Calculated properties

| Compound | Symmetry | Case | Functional | Remark | Result |
|---|---|---|---|---|---|
| aqueous conversion of [Ce(C3H6NO2)(H2O)7]²⁺ (capped square antiprismatic, doublet, ligand bound by 1 amine N and 1 carboxyl O) to [Ce(C3H6NO2)(H2O)7]²⁺ (square antiprismatic, doublet, ligand bound by 1 carboxyl O) | - | ligand, in any protonation state: L-alaninate | ωB97M-V/SMD//B3LYP-D4 with 12 explicit outer waters and a learned potential's vibrations | not checked against measurements; unsure by about 10 kJ/mol | standard Gibbs energy change at 25 °C 2.0 kJ/mol |
| H elimination from adsorbed H2O to adsorbed OH on Si-terminated PtSi(011) (lattice axes b < a < c) carrying 7.6 O/nm² | - | periodic surface cell of 1.58 square nanometres | harmonic transition-state theory on optB88-vdW//rev-vdW-DF2 | the same calculation in rev-vdW-DF2 missed its lab check on clean surfaces' barriers; the surface itself rearranges; the layer rearranges into a lower form than its reference; the layer has a lower arrangement that the search missed; counts from the reactant's rearranged layer; may include a further rebuilding of the surface; may be too fast, as any rise to the separated fragments isn't counted | log10 of the forward rate constant in s⁻¹ (200 °C) 7.7; log10 of the forward rate constant in s⁻¹ (300 °C) 8.6; log10 of the forward rate constant in s⁻¹ (400 °C) 9.3 |
| gaseous AlH3(thf) | - | name: trihydrido(tetrahydrofuran)aluminium | binary-encounter-Bethe (BEB) theory on G0W0 levels//ωB97X-D3(BJ) | not checked against measurements | electron energy at the peak of the ionization cross section 71 eV |
| β-Si3N4(0001) with 6.0 OH and 6.0 NH per nm² | - | band of the O-H stretch of hydrogen-bonded OH bonded to Si (4 modes per cell) at the reacting site before the step O-H* + Hf(NMe2)4 → O-Hf(NMe2)3* + HNMe2, 1.5 nm² cell | r2SCAN+rVV10 | not checked against measurements | infrared intensity (per cell, field normal to the surface) 17 km/mol |
| Ru substituting for Si at the coincidence interface of tetragonal MoSi2(110) with Ta-terminated WC-type TaN(0001) | - | one solute atom per 0.71 nm², matched at 4:9 surface cells, rotated by 0.1°, TaN strained by 2.8% and 2.5% | DFT-PBEsol | the same calculation in r2SCAN missed its lab check; an idealized interface, with no sites tried inside the TaN; the conductor would break within itself first | Rice-Wang change in the work of separation per solute atom (negative if embrittling) (solute on the MoSi2 fracture surface) -0.03 eV |
| reaction Ru(C2H5)Cp(CO)2* → Ru(C2H4)Cp(CO)2* + H* on CO-precovered Ru(10-15) (8.9 nm⁻²) | - | periodic surface cell of 1.69 square nanometres | optB88-vdW//rev-vdW-DF2 | the same calculation in rev-vdW-DF2 missed its lab check on clean surfaces' barriers | activation barrier from the adsorbed reactant 1.20 eV |
| 3C-silicon carbide | F-43m | aluminum-boron pair (Al_Si–B_C), minimum-energy configuration at every charge state | DFT-HSE06 | the pair may not be bound; not checked against measurements | transition level above valence band (-1/-2) 2.05 eV; pressure coefficient of the transition level's height above the valence band (-1/-2) 5 meV/GPa; pressure coefficient of the transition level's depth below the conduction band (-1/-2) -7 meV/GPa |
| MgZnO2 | Pmc21 | Gd on Zn's site, an ordered alloy, in the growth that favours it most, with chemical potentials relative to the elements of -4.45 eV for Gd and 0 eV for Zn | r2SCAN with HSE06 band edges + a hydrogenic model with r2SCAN's band mass | the host itself is unstable; the chemical potentials are unsure; the guest's 4f shell is frozen; not checked against measurements | formation energy with Fermi level at valence band top (charge 0) 1.98 eV |
| Si–O bond cleavage in Si(OSiH3)F2-OSiH3 (a cluster model of SiO2) by HF2⁻ in aqueous solution | - | 2 added explicit waters, c(etchant) = 1 mol/L, along the associative path | DLPNO-CCSD(T)/CBS//B3LYP-D4 plus ωB97M-V/SMD solvation | this method missed its lab check | Gibbs energy of the reactant complex relative to the separated reactants (25 °C) 23.8 kJ/mol; Gibbs energy of the first transition state relative to the separated reactants (Si-F forms, 25 °C) 26.4 kJ/mol; Gibbs energy of the first intermediate relative to the separated reactants (adduct, 25 °C) 6.0 kJ/mol; Gibbs energy of the second transition state relative to the separated reactants (Si-F forms and H transfer, 25 °C) 41.4 kJ/mol; Gibbs energy of the second intermediate relative to the separated reactants (adduct, 25 °C) 33.5 kJ/mol; Gibbs energy of the third intermediate relative to the separated reactants (adduct, 25 °C) 3.3 kJ/mol |
| elemental silver | Fm-3m | isolated 1.19 nm thick (111) slab, 5 atomic planes, ordered array of 6.9 Cl adatoms per nm² on the upper surface | DFT-r2SCAN | - | height of Cl above the film's highest atom 1.93 Å; shortest distance from adsorbed Cl to Ag 2.51 Å |
| amorphous Si4O5N2 | - | reaction Si-O + HBr → Si-Br + H-O of one molecule with one Si-O bond, at one 1.61 Å bond picked as typical, with the attacked Si bonded to 3 O and 1 N, and the leaving O to 2 Si at an angle of 149° to the bond | PBE0-D3(BJ) on r2SCAN+rVV10 geometries | a learned potential made the glass | calculated gap of the cell at Γ (before the molecule comes) 6.73 eV; calculated gap of the cell at Γ (with the molecule beside it, before it reacts) 6.69 eV |
| clean GaN(10-10) | - | etch step ClF3(g) → ClF (on 1 N) + 2 F (each on 1 Ga) (ClF3 breaking its Cl-F bond), lateral cell size: 0.99 nm² | RPBE//r2SCAN+rVV10 | not checked against measurements; the path was followed in a higher electronic state | reaction energy (from the separated reactants to the product) -3.72 eV |